RuSn2 (I4/mcm) (r2SCAN structure) was studied in r2SCAN + SOC + Boltzmann transport with a constant mean free path (remark: the same calculation in r2SCAN missed its lab check), where its apparent carrier density from the size of the mean Hall coefficient at 295 K equals 3.86 ×10²² cm⁻³ and its Hall mobility at 295 K per nm of mean free path equals 1.44 cm²/(V s).